Computed values

Cu2GeS3 (space group #44)
functional: GGA-PBEsol
near-Fermi-level density of states (DOS, window half-width ≈ 0.2 eV): 0.097 states/eV per atom
E − E(Cmc21): -7.290 meV atom⁻¹